Simulation summary

Formula; Symmetry; Method; Electron Frohlich coupling; Electron polaron binding [meV]; Electron polaron mass [m_e]; Mean longitudinal polar phonon [meV]
BaGa2O4; Cmc21; DFT (r2SCAN); 2.32; 112; 0.59; 47